Computed values

Within r2SCAN+rVV10//rev-vdW-DF2, the reaction Ru(dmpd)* + H* → Ru* + Hdmpd* on Ru(10-15) (Hdmpd: 2,4-dimethyl-1,3-pentadiene, dmpd: 2,4-dimethylpentadienyl) (remark: this method puts whole depositions too far uphill) is found to have a reaction energy at infinite separation of the adsorbed species of 0.45 eV.
Within rev-vdW-DF2, the reaction CH3CH2OH* + F* → CH3CH2O* + HF* on Mo(110) (remark: not checked against measurements) is found to have a reaction energy at infinite separation of the adsorbed species of 0.07 eV.